DFT (r2SCAN) predicts that the (001) surface of ordered inverse spinel Zn<sub>2</sub>TiO<sub>4</sub> has an ionization energy of 6.2 eV.
DFT (r2SCAN) predicts that LaCoGe in P4/nmm has a magnetic moment of 0.0 μB per atom.